Task: estimate the r2SCAN result for Fe3NiN (Pm-3m).
Answer: volume 11 Å³ per atom

Task: estimate the r2SCAN result for a (001)-oriented Ti4CO5 surface (C2/m).
Answer: surface energy 0.9 J/m²

Task: estimate the r2SCAN+DMFT at 600 K with a fixed double counting result for MAB phase Mn2AlB2 (Cmmm).
Answer: magnetic ions' share of the states at the poorer edge of the gap by DMFT, taken as 0 if there is no gap or a wide band sets it 0.00 %

Q: What does diffusion Monte Carlo on cohesion (with LDA's fixed nodes, against r2SCAN+rVV10) give for Ba2Se3 (C2/m)?
A: The correction by diffusion Monte Carlo to the cohesive energy is -0.23 eV per atom.

Task: estimate the r2SCAN result for a (210)-oriented HfMoN2 surface (P4/mmm) (remark: perhaps lowered by a distortion).
Answer: surface energy 1.7 J/m²

Task: estimate the HSE06 result for LiVN2 (Pna2_1).
Answer: calculated band gap 2.3 eV

Task: estimate the r2SCAN+rVV10 result for PN5S3F2 (R3m).
Answer: formation energy -0.2 eV per atom

Q: What does AFQMC on cohesion (against r2SCAN) give for SrCaCl2F2 (P4/nmm)?
A: The correction by AFQMC to the cohesive energy is -0.06 eV per atom.